Formula; Symmetry; System; Theory; Result
CuPt-type GaAs0.5Sb0.5; -; -; PET-OMat-S (machine-learned potential); volume per atom 26.9 Å³ per atom
CsSnClIBr; P4/mmm; +2.4% uniaxial strain along [100]; DFT (PBE); me* 0.13 mₑ